Computed values

compound & space group & system & method & surface energy per unit area [J/m2] \\
\hline
PtPdSi$_2$ (100) & Pmn2$_1$ & 7.1 Å film & PBE & 1.38 \\